LDA+SOC gives 4Hb-TaS2 (+1.5% biaxial strain in the (0001) plane, other dimensions held) a density of states N(E) averaged over approximately EF ± 0.4 eV of 0.557 states/eV per atom.

DFT-r2SCAN predicts that the Ti-Nb-Fe-Al compound Ti2Nb2FeAl7 in Imm2 has a density of states N(E) averaged over approximately EF ± 0.4 eV of 0.555 states/eV per atom.